elementary step Ru(C6H6)(chd)(ads) → Ru(cyclo[CCHCHCHCHCH])(chd)(ads) + H(ads) on CO-precovered Ru(10-15) (5.9 CO per nm²), 1.69 nm² cell, chd: 1,3-cyclohexadiene by r2SCAN+rVV10//rev-vdW-DF2 (remark: the same calculation in rev-vdW-DF2 missed its lab check on clean surfaces' barriers) -> TS energy shift, covered minus clean surface, gas-referenced 0.51 eV
reaction chd* → cyclo[CH2CHCHCHCHCH]* + H* on Rh(111) precovered with 1.9 (Cp) per nm², 1.57 nm² cell, chd: 1,3-cyclohexadiene by harmonic transition-state theory on r2SCAN+rVV10//rev-vdW-DF2 (remark: the same calculation in rev-vdW-DF2 missed its lab check on clean surfaces' barriers; the slab's lower magnetic state isn't used; may be too fast, as any rise to the separated fragments isn't counted) -> log10 of the forward rate constant in s⁻¹ at 200 °C 10.4, log10 of the forward rate constant in s⁻¹ at 300 °C 10.8, log10 of the forward rate constant in s⁻¹ at 400 °C 11.2
NiI2* on Al-terminated NiAl(100) by optB88-vdW//rev-vdW-DF2 (remark: the same calculation in rev-vdW-DF2 missed its lab check) -> E_ads (negative if bound) -5.47 eV, formation energy relative to Ni(s), HI(g) and H2(g) -4.73 eV
C on Ga's site with added H near the interface of Al2O3 on cation-terminated In0.5Ga0.5As(001), 2.9 Å into the In0.5Ga0.5As from interface 1, the upper cation-terminated (001) face of In0.5Ga0.5As against Al2O3 by hybrid DFT (HSE06) (remark: one site in one model; the defect moves or rebonds away from this site) -> total spin magnetic moment (q = +2) 0.00 μB
gas-phase formation of SiCl(OCH3)3 and CH4 from SiCl(CH3)(OCH3)2 and CH3OH by protonolysis by transition-state theory with Eckart tunneling on PW6B95-D3(BJ)//ωB97X-D3(BJ) (remark: the same calculation in ωB97M-V missed its lab check on rates) -> base-10 logarithm of the limiting high-pressure rate constant k∞ in cm³ molecule⁻¹ s⁻¹ at 100 °C -37.0, base-10 logarithm of the limiting high-pressure rate constant k∞ in cm³ molecule⁻¹ s⁻¹ at 200 °C -32.5, base-10 logarithm of the limiting high-pressure rate constant k∞ in cm³ molecule⁻¹ s⁻¹ at 300 °C -29.5, base-10 logarithm of the limiting high-pressure rate constant k∞ in cm³ molecule⁻¹ s⁻¹ at 400 °C -27.3
hydroxylated monoclinic HfO2(-111), with 2.3 terminal OH, 2.3 bridging OH and 2.3 H2O per nm², surface Hf atom (bonded to 6 O, and to O of the adsorbate; 1.9 Å below the adsorbate-free surface's top heavy atom) beside intact adsorbed RuO4, coverage 0.76 per nm² by r2SCAN+rVV10 (remark: a bond of the surface opens) -> Hf-O bond length (min) 2.04 angstrom, d_max(Hf–O) 2.29 angstrom, d(Hf–O_ads) 2.19 angstrom
alpha-quartz SiO2 (No. 154), P_Si–B_Si pair, net spin 1 μB at charge -1 and 0 μB at charge -2, in a metastable form at charge -1 by HISS (remark: one charge is never the lowest (negative U); the pair isn't bound at some charges; such values missed their lab check) -> ΔE_rel at q = -1, initial geometry q = -2 3.20 eV, ΔE_rel at q = -2, initial geometry q = -1 3.05 eV
Si(100)-(2×1), with one F on each dimer atom, etch step (*Si)2(*SiF)CF + F(g) → (*Si)2CF2 + *SiF• (F• breaking the C-Si dimer bond, from the C side; C in place of the reacting Si atom), 1.18 nm² cell by r2SCAN+rVV10 (remark: not checked against measurements) -> ΔE (separated reactants → product, best site) -2.64 eV
aqueous-phase Si–N bond cleavage of Si(OSiH3)2(NH2)–NHSiH3 (silicon oxynitride cluster) by F⁻ in the presence of NH4⁺, 3 further explicit waters, etchant at 1 mol/L, its parts already together, an alternative to the lowest path found, associative path by ωB97M-V/C-PCM//B3LYP-D4 (remark: this method missed its lab check; ωB97M-V's Si-N barriers are far below those from measured etch rates) -> Δ‡G at 25 °C (greatest increase from the reactants or any preceding local minimum) 52.4 kJ/mol
aqueous-phase scission of the silicon–germanium bond in SiH2(GeH3)-GeH3 (a molecular model for SiGe) by HF, no further explicit waters, etchant at 1 mol/L, direct path with no adduct by r2SCAN-D4/SMD//B3LYP-D4 (remark: this method missed its lab check; the change with temperature is unreliable; ωB97M-V's barriers for Ge and SiGe are far above those from measured etch rates) -> log10 of the pseudo-first-order Eyring rate constant per bond in s⁻¹ at 80 °C and 1 mol/L etchant -13.7
amorphous form of Ga2O3, O atom (bonded to 3 Ga at 1.81 to 1.95 Å), defect-free, quenched sample 6 by LAK on r2SCAN geometries (remark: such values missed their lab check; a learned potential made the glass) -> electric quadrupole coupling constant C_Q of the O-17 nucleus 3.87 MHz
polar orthorhombic (Pca21) Hf0.25Zr0.75O2 with Ba on 3.12% of the cation sites and compensating vacancies on 1.56% of the O sites, stress-free, one quasi-random Zr24Hf7BaO63 cell by hybrid DFT (HSE06) -> average clamped static dielectric constant 24.3, ε11^S (static, a = long axis) 21.1, ε22(0), electronic plus ionic, at fixed strain 25.6, κ along the polar axis c (static, fixed strain) 26.3
an O vacancy with added N near the interface of amorphous HfO2 on amorphous SiO2, 1.2 Å into the amorphous HfO2 from interface 1 by hybrid DFT (HSE06) (remark: one site in one model; a nearby site is lower; a lower state of another sort isn't counted; a lower structure may be missing; not checked against measurements) -> binding energy of N relative to a free N atom (positive if bound), Fermi level at midgap of amorphous HfO2 4.60 eV
amorphous form of InGaZnO4, O atom (bonded to 2 In and 1 Ga; 3.06 Å from the defect) at an O vacancy with one H 3.5 Å away (charge -1; as H on metal; the missing O was bonded to 3 In and 1 Ga; the metals nearest to the vacant site are In at 1.6 Å, In at 1.8 Å, In at 2.2 Å, Zn at 3.5 Å and Ga at 3.6 Å) by HSE06 on r2SCAN geometries (remark: such values missed their lab check; a learned potential made the glass; metals trap two of the electrons, and in HSE06 such forms are almost never as stable as charge +1) -> electric quadrupole coupling constant C_Q of the O-17 nucleus 4.71 MHz
missing O atom near the interface of amorphous La2O3 with amorphous SiO2, 1.5 Å into the amorphous La2O3 from interface 2, at a site bonded to 4 La by TASK (remark: one site in one model; a nearby site is lower; a lower state of another sort isn't counted; not converged with the cell's size; a lower structure may be missing; the same calculation in HSE06 missed its lab check) -> trap energy ET − EV for the +2/+1 transition, with respect to the a-La2O3 valence band 3.10 eV
clean (10-10) facet of wurtzite-phase ZnO, reaction AlMe2(OiPr) → AlMe(OiPr)* + Me* (dissociative adsorption), 1.34 nm² cell by ωB97M-V//r2SCAN+rVV10 (remark: not checked against measurements) -> adsorption energy prior to reaction, negative for binding -3.29 eV, reaction energy ΔE, separated reactants → product -3.71 eV
hexagonal La2O3 (P-3m1), Zr on La's site next to a vacancy of O, charge -2, spin 3/2, on the O site with 4 La at a mean 2.39 Å, about C3v symmetry, nucleus: Zr with 3 O at 2.06 Å, part of the defect, 3.42 Å from the atom with the most spin by DD-PBE0 on HSE06 geometries (remark: hardly checked against measurements for such a metal; the isotropic part lacks core polarization) -> ⁹¹Zr dipolar hyperfine term T (A∥ = a_iso + 2T) -1.63 MHz
amorphous indium gallium zinc oxide with an atomic ratio of In:Ga:Zn = 3:2:1, O atom (bonded to 2 In and 1 Ga; 2.91 Å from the defect) at interstitial H (charge -1; as H on metal; nearest metals Ga at 1.6 Å, In at 2.3 Å, Zn at 2.7 Å, In at 2.8 Å and In at 3.3 Å) by HSE06 on r2SCAN geometries (remark: such values missed their lab check; a learned potential made the glass; usually not the lowest form at this charge; the sign means little, as η is near 1) -> electric quadrupole coupling constant C_Q of the O-17 nucleus 4.87 MHz
ZrSiO4 (No. 141), P_Si–F_O pair, charge +1, spin 1/2, about Cs symmetry, nucleus: Si with 4 O at 1.63 to 1.65 Å, 2.72 Å from the atom with the most spin by PBEsol on HSE06 geometries (remark: this charge is never the stable one; the isotropic part lacks core polarization) -> ²⁹Si Fermi contact term 10.6 MHz, ²⁹Si dipolar hyperfine coupling T (A∥ = a_iso + 2T) -1.20 MHz
TiSi (titanium silicide) (No. 62), Ru_i by DFT (r2SCAN) (remark: not checked against measurements) -> solution energy of Ru relative to bulk Ru 3.42 eV
MgO (magnesium oxide) (No. 225), Sc_Mg–F_O pair, charge 0, spin 1, about Cs symmetry, nucleus: Sc with 5 O at 2.19 to 2.26 Å and 1 F at 2.34 Å, part of the defect and with the most spin by PBEsol on HSE06 geometries (remark: not checked against measurements; the ground state is unsure; not a gapped ground state in this method) -> eQV_zz/h at the ⁴⁵Sc nucleus 9.98 MHz
amorphous indium gallium zinc oxide with an atomic ratio of In:Ga:Zn = 1:2:1, O atom (neighbours Ga at 1.92 Å (which has 5 O), Zn at 1.96 Å (4 O), Zn at 2.08 Å (4 O), In at 2.11 Å (6 O)), defect-free, quenched sample 8, rearranged to a lower form, 1 eV broadening, energy scale calibrated to ZnO's measured peak by r2SCAN with half a core hole (remark: not checked against measurements; a learned potential made the glass) -> σ_peak (O K-edge absorption, 1st of 3 peaks) 1.18 Mb, oxygen K-edge photoabsorption cross section at peak 2 of 3 0.94 Mb, O K-edge absorption cross section at the 3rd of 3 peaks 0.46 Mb
monoclinic ZrO2, Ni_i, charge +2, no free-carrier scattering, 1e20 defects/cm³, averaged over directions by HSE06 (partly with r2SCAN force constants) + T-matrix and Boltzmann transport (remark: the same calculation in r2SCAN missed its lab check on dopants that give free carriers; the defect's scattering is probably a little low; the host's anharmonic force constants fit less well than usual) -> lattice thermal conductivity κL at 300 K for a boundary mean free path of 20 nm 4.62 W/m·K, lattice thermal conductivity κL at 300 K for a boundary mean free path of 100 nm 6.64 W/m·K, lattice thermal conductivity κL at 300 K for a boundary mean free path of 1000 nm 8.66 W/m·K
WS2 (tungsten sulfide) (No. 194), 2H polytype, in tension along [10-10], other stresses relaxed by r2SCAN+rVV10 -> ε_trans along [-12-10] at ε_axial = +15% -2.8 %, ε_trans along [-12-10] at ε_axial = +17.5% -3.2 %, ε_trans along [-12-10] at ε_axial = +20% -3.6 %, ε_trans along [-12-10] at ε_axial = +22.5% -3.9 %, ε_trans along [-12-10] at ε_axial = +25% -4.3 %, ε_trans along [-12-10] at ε_axial = +27.5% -4.6 %